DFT results

With RPBE, we obtain for the (100) PdNiGe surface [P4/nmm] (t_film = 5.5 Å) a near-Fermi-level density of states (DOS, window half-width ≈ 0.2 eV) of 0.505 states/eV per atom.